Computed values

At the DFT (PBEsol) level, a neutral Ba vacancy in Ba2ZnGa4Ge3 (barium zinc gallium germanide) (P-4m2) (30-site supercell) shows an electronic DOS in a window of about ±0.4 eV centered on the Fermi energy of 0.328 states/eV per atom.
According to DFT (PBEsol), a neutral Zn-on-Al antisite in ZnAl (P4/nmm) (32-atom cell) (remark: doubtful) has an electronic DOS in a window of about ±0.4 eV centered on the Fermi energy of 0.341 states/eV per atom.